DFT results

La3Pt2 (R-3) by DFT-r2SCAN => a-axis length 9.136 Å, lattice constant c 17.38 Å, mass density 9.597 g/cm3, average distance from each atom to its closest neighbor 3.002 Å, average bond length from Pt to its 9 closest atoms 3.145 Å
tetragonal VTaO4(100) surface (I-4m2), 3.9 Å thick film by SevenNet-l3i5 (machine-learned potential) => surface energy γ 0.65 J m⁻²